DFT results

Crystal; Space group; Method; Density of states at the Fermi level [per eV per atom]
Y₂Sc₃Si₄; P2₁/c, No. 14; DFT-r2SCAN; 0.76
BaZn2GeSi; I4mm; DFT-r2SCAN; 0.16
Zr₃RuCu; Cmcm, No. 63; DFT-r2SCAN; 0.82
RhCu₂Zn₃; Cmmm, No. 65; DFT-r2SCAN; 0.33
Ba₄P; Fdd2, No. 43; r2SCAN+rVV10; 0.25
Sc₂Mo₄Al₃C₃ i-MAX phase; -; DFT-r2SCAN; 0.60
CaAu₂GaAl; I4̄m2, No. 119; DFT-r2SCAN; 0.45
AgBiTeO₆; P3̄1c, No. 163; DFT-r2SCAN; 0.10
PaSn₄S₇; Cm, No. 8; r2SCAN+rVV10; 0.40
antiperovskite Ce₃AlN; -; DFT-r2SCAN; 1.15
Ba2BiIr3O12; C2/m; DFT-r2SCAN; 0.33
Ni₂Cu₃Zn₄; C2/m, No. 12; DFT-r2SCAN; 0.29
Zr₂CuZn; P4/mmm, No. 123; DFT-r2SCAN; 1.07
Sc2Co3Ge5; C2/c; DFT-r2SCAN; 0.35
BaMnGe; P4/nmm; DFT-r2SCAN; 0.10
UZrS₃; Pnma, No. 62; DFT-r2SCAN; 0.38
Hf₂WFe₅B₂; P4/mbm, No. 127; DFT-r2SCAN; 0.093
Sc₁₃Ni₆In; R3̄m, No. 166; DFT-r2SCAN; 0.93
CuIr₅S₈; F4̄3m, No. 216; DFT-r2SCAN; 0.40
Sc₅Ir₄Ag; P4/mmm, No. 123; DFT-r2SCAN; 0.27
Zr₂RhPd; Pmc2₁, No. 26; DFT-r2SCAN; 0.74
Co₈Si; I4/mmm, No. 139; DFT-r2SCAN; 0.65
Hf₂TiCu; P4/mmm, No. 123; DFT-r2SCAN; 0.75
CrFe4Co; P4/mmm; DFT-r2SCAN; 0.67